Computed values

When hexagonal VFeSb in #194 ([11̄00] axis strained uniaxially by +1.5%) is calculated with r2SCAN (remark: doubtful: the cells may differ in a second way, such as a distortion that only some of them made, so their differences needn't come from the stated change), the strain energy is -24.31 meV/atom and the uniaxial tensile stress (negative in compression) is -2.118 GPa. We ran r2SCAN on orthorhombic Ta₂O₅ (tantalum pentoxide) in #65 ([100]–[010] shear strain: +3.6%) and found that its strain energy is 0.839 meV/atom and its shear component of the stress tensor is 0.558 GPa. We ran PET-OMat-S (machine-learned potential) on Ga5P3Sb2 in R3m (+1% biaxial strain in the (11-20) plane) and found that its strain energy is 1.964 meV/atom and its mean in-plane stress (negative in compression) is 1.256 GPa. When trigonal Ga₂AlP₃ in #156 (under biaxial strain of +2% in the (0001) plane, other dimensions fixed) is calculated with r2SCAN, the strain energy is 10.57 meV/atom and the mean in-plane stress (negative in compression) is 4.114 GPa.